Computed values

NiCuAl4 [P4/mmm] (with the lattice vectors of PtCuAl4) was studied in PBEsol, where its average DOS within approximately ±0.2 eV of the Fermi level equals 0.356 states/eV per atom.

Experiment gives CdSiP2 (I-42d) a formation enthalpy of -108.8 kJ/mol. Within PET-MAD-S 1.6 (machine-learned potential), CdSiP2 (cadmium silicon diphosphide) [R3m] is found to have an E_form of -0.1 eV/atom.